First-principles data

DFT-HSE06 predicts that HoBiCd2O6 (space group R3) (remark: 4f levels left out) has a calculated smallest valence-to-conduction band separation at the same k-point of 2.53 eV, a calculated E_gap with SO coupling of 2.53 eV and a calculated direct gap Eg,dir with spin-orbit coupling included of 2.53 eV. DFT-HSE06 predicts that Cs2AgAlAs2 (space group Ibam) has a calculated smallest valence-to-conduction band separation at the same k-point of 1.65 eV and a calculated E_gap with SO coupling of 1.58 eV. DFT-HSE06 predicts that C13H21ClO4 (space group P-1) has a calculated smallest valence-to-conduction band separation at the same k-point of 5.52 eV and a calculated E_gap with SO coupling of 5.52 eV. DFT-HSE06 gives LiHgUCl6 (space group P312) a calculated smallest valence-to-conduction band separation at the same k-point of 1.59 eV. DFT-HSE06 predicts that LiAgZrSe3 (space group P21/m) has a calculated smallest valence-to-conduction band separation at the same k-point of 1.60 eV and a calculated E_gap with SO coupling of 1.51 eV. GW (G0W0@r²SCAN) gives α-zinc pyrovanadate a calculated smallest valence-to-conduction band separation at the same k-point of 4.67 eV, a QP weight at the VBM of 0.74, a Z_CBM of 0.73, a calculated E_gap with SO coupling of 4.56 eV and a calculated direct gap Eg,dir with spin-orbit coupling included of 4.67 eV. r²SCAN+U predicts that Na2AlVF7 (space group Imma) has a calculated smallest valence-to-conduction band separation at the same k-point of 2.56 eV. DFT-HSE06 predicts that C12H20N2O5 (space group P-1) has a calculated smallest valence-to-conduction band separation at the same k-point of 2.39 eV and a calculated E_gap with SO coupling of 2.36 eV. GW (G0W0@r²SCAN) predicts that Aurivillius-phase barium bismuth tantalate (space group I4/mmm) has a calculated smallest valence-to-conduction band separation at the same k-point of 3.98 eV, a QP weight at the VBM of 0.75, a Z_CBM of 0.82, a calculated E_gap with SO coupling of 3.15 eV and a calculated direct gap Eg,dir with spin-orbit coupling included of 3.46 eV. DFT-HSE06 gives ordered NiPSe1.5S1.5 (space group P1) a calculated smallest valence-to-conduction band separation at the same k-point of 2.68 eV. DFT-HSE06 predicts that FeGa2O4 (space group I41/amd) has a calculated smallest valence-to-conduction band separation at the same k-point of 2.16 eV. DFT-HSE06 predicts that C10H10N2O7S2Zn2 (space group C2/c) has a calculated smallest valence-to-conduction band separation at the same k-point of 3.58 eV and a calculated E_gap with SO coupling of 3.33 eV. DFT-HSE06 gives Li2SrCdCl6 (space group C2/c) a calculated smallest valence-to-conduction band separation at the same k-point of 5.57 eV and a calculated E_gap with SO coupling of 5.55 eV. DFT-HSE06 predicts that MnAl6Si4O19 (space group P21/m) has a calculated smallest valence-to-conduction band separation at the same k-point of 2.86 eV. r²SCAN+rVV10 gives K2Y2ZrS6 (space group C2/m) a calculated smallest valence-to-conduction band separation at the same k-point of 2.55 eV. DFT-HSE06 predicts that LiCu3O2 (space group Ibam) has a calculated smallest valence-to-conduction band separation at the same k-point of 1.88 eV and a calculated E_gap with SO coupling of 1.86 eV.